{"compound": "α-cristobalite SiO2(101) with 4.9 single Si-OH groups per nm²", "system": "reaction O-HfCl3* + OH → O-HfCl2(OH)* + Cl (ligand's substitution by a radical; following O-H* + HfCl4 → O-HfCl3* + HCl; the grafted Hf is bonded to one O and one OH of the surface), 1.63 nm² slab cell", "method": "transition-state theory on r²SCAN+rVV10", "remark": "not checked against measurements; a lower path may exist; an electron probably moves on adsorption; the products lie above the transition state; the saddle may be that of another motion; the surface has already gained unpaired spins", "log10 k (s⁻¹) for barrier crossing from the adsorbed state, 100 °C": 3.8, "log10 k (s⁻¹) for barrier crossing from the adsorbed state, 200 °C": 5.5, "log10 k (s⁻¹) for barrier crossing from the adsorbed state, 300 °C": 6.6, "log10 k (s⁻¹) for barrier crossing from the adsorbed state, 400 °C": 7.4}
{"compound": "clean Si(001)-(2×1) under −3.0% biaxial strain", "system": "reaction SiH3CH3(g) → SiH2CH3* + H* (dissociative adsorption) at the two atoms of one dimer (bare Si and bare Si), 2.22 nm² slab cell", "method": "transition-state theory on HSE06-D3(BJ)//r²SCAN+rVV10", "remark": "r2SCAN+rVV10 missed its lab check on barriers", "log10 k (s⁻¹) for barrier crossing from the adsorbed state, 800 °C": 10.7, "log10 k (s⁻¹) for barrier crossing from the adsorbed state, 1000 °C": 10.9}
{"compound": "otherwise H-passivated Si(110) surface", "system": "reaction Cl* + H* → HCl(g) (recombinative desorption) at two bonded surface atoms (Si-Cl and Ge-H), 1.25 nm² slab cell", "method": "transition-state theory on HSE06-D3(BJ)//r²SCAN+rVV10 with a CCSD(T) cluster correction", "remark": "r2SCAN+rVV10 missed its lab check on barriers; the products lie above the transition state", "log10 of k in 1/s for the activated step at a temperature of 400 °C": -5.5, "log10 of k in 1/s for the activated step at a temperature of 600 °C": -1.1, "log10 of k in 1/s for the activated step at a temperature of 800 °C": 1.6, "log10 of k in 1/s for the activated step at a temperature of 1000 °C": 3.5}